Calculated properties

bixbyite indium sesquioxide, Zr incorporated on the In sublattice adjacent to Mg incorporated on the In sublattice (Zr$_{\mathrm{In}}$–Mg$_{\mathrm{In}}$), charge +1, spin 1/2, on the In site with 6 O at a mean 2.18 Å and the In site with 6 O at a mean 2.19 Å, about C1 symmetry, nucleus: O with 1 Mg at 2.19 Å and 2 In at 2.19 to 2.29 Å, with the most spin by PBEsol on HSE06 geometries => isotropic ¹⁷O hyperfine coupling a -21.6 MHz, axial ¹⁷O hyperfine coupling b (A∥ = a + 2b) -76.1 MHz, quadrupole coupling eQVzz/h of ¹⁷O -8.20 MHz, net spin on the atom (in its Voronoi cell) 0.519 electrons
low quartz (silicon dioxide), Hf incorporated on the Si sublattice adjacent to F incorporated on the O sublattice (Hf$_{\mathrm{Si}}$–F$_{\mathrm{O}}$), charge 0, spin 1/2, about C1 symmetry, nucleus: O with 1 Si at 1.60 Å and 1 Hf at 1.91 Å, 4.58 Å from the atom with the most spin by hybrid DFT (HSE06) (remark: this charge is never the stable one) => isotropic ¹⁷O hyperfine coupling a -16.2 MHz, axial ¹⁷O hyperfine coupling b (A∥ = a + 2b) -3.17 MHz, quadrupole coupling eQVzz/h of ¹⁷O -2.97 MHz, field-gradient asymmetry η 0.13, net spin on the atom (in its Voronoi cell) 0.018 electrons, net s spin on the atom (in its PAW sphere) 0.002 electrons
monoclinic hafnium dioxide (P2$_1$/c, no. 14), Ag in an interstitial position (Ag$_{\mathrm{i}}$), charge +2, spin 1/2, about Ci symmetry, nucleus: O with 1 Ag at 2.07 Å and 3 Hf at 2.17 to 2.20 Å, 2.07 Å from the atom with the most spin, mean of 2 alike by hybrid DFT (HSE06) => isotropic ¹⁷O hyperfine coupling a -39.2 MHz, axial ¹⁷O hyperfine coupling b (A∥ = a + 2b) -25.5 MHz, quadrupole coupling eQVzz/h of ¹⁷O -4.30 MHz, field-gradient asymmetry η 0.66, net spin on the atom (in its Voronoi cell) 0.146 electrons, net s spin on the atom (in its PAW sphere) 0.006 electrons
anatase (titania), N incorporated on the O sublattice adjacent to N incorporated on the O sublattice (N$_{\mathrm{O}}$–N$_{\mathrm{O}}$), charge -1, spin 1/2, about C1 symmetry, nucleus: O with 3 Ti at 1.89 to 2.02 Å, 2.8 Å from the atom with the most spin by hybrid DFT (HSE06) (remark: this charge is never the stable one) => isotropic ¹⁷O hyperfine coupling a -9.07 MHz, axial ¹⁷O hyperfine coupling b (A∥ = a + 2b) -3.47 MHz, quadrupole coupling eQVzz/h of ¹⁷O -0.96 MHz, field-gradient asymmetry η 0.54, net spin on the atom (in its Voronoi cell) 0.020 electrons, net s spin on the atom (in its PAW sphere) 0.001 electrons
theta-Al2O3 (C2/m), vacancy of Al next to interstitial H, charge 0, spin 1, on the Al site with 4 O at a mean 1.77 Å, about C1 symmetry, nucleus: O with 4 Al at 1.80 to 2.03 Å, 2.64 Å from the atom with the most spin by DD-PBE0 on HSE06 geometries => isotropic ¹⁷O hyperfine coupling a -3.62 MHz, axial ¹⁷O hyperfine coupling b (A∥ = a + 2b) -2.51 MHz, quadrupole coupling eQVzz/h of ¹⁷O -0.99 MHz, net spin on the atom (in its Voronoi cell) 0.025 electrons
hafnon (hafnium orthosilicate), Ti incorporated on the Hf sublattice adjacent to Al incorporated on the Si sublattice (Ti$_{\mathrm{Hf}}$–Al$_{\mathrm{Si}}$), charge +2, spin 3/2, about C1 symmetry, nucleus: O with 1 Al at 1.81 Å and 2 Hf at 2.20 to 2.37 Å, with the most spin by r²SCAN on HSE06 geometries (remark: in a test radical the isotropic part was over 25% off the all-electron value) => isotropic ¹⁷O hyperfine coupling a -27.9 MHz, axial ¹⁷O hyperfine coupling b (A∥ = a + 2b) -35.5 MHz
rock salt magnesia, Rh incorporated on the Mg sublattice (Rh$_{\mathrm{Mg}}$), charge 0, spin 1/2, about D4h symmetry, nucleus: O with 5 Mg at 1.98 to 2.09 Å and 1 Rh at 2.28 Å, 2.28 Å from the atom with the most spin, mean of 2 alike by PBEsol on HSE06 geometries => isotropic ¹⁷O hyperfine coupling a -80.0 MHz, axial ¹⁷O hyperfine coupling b (A∥ = a + 2b) -16.5 MHz, quadrupole coupling eQVzz/h of ¹⁷O -1.42 MHz, net spin on the atom (in its Voronoi cell) 0.106 electrons
C-type yttrium(III) oxide, N incorporated on the O sublattice adjacent to Ge incorporated on the Y sublattice (N$_{\mathrm{O}}$–Ge$_{\mathrm{Y}}$), charge -1, spin 1/2, on the Y site with 6 O at a mean 2.28 Å, about C1 symmetry, nucleus: O with 3 Y at 2.15 to 2.21 Å, 2.84 Å from the atom with the most spin by DD-PBE0 on HSE06 geometries (remark: this charge is never the stable one) => isotropic ¹⁷O hyperfine coupling a -10.7 MHz, axial ¹⁷O hyperfine coupling b (A∥ = a + 2b) -2.31 MHz, quadrupole coupling eQVzz/h of ¹⁷O 0.84 MHz, net spin on the atom (in its Voronoi cell) 0.019 electrons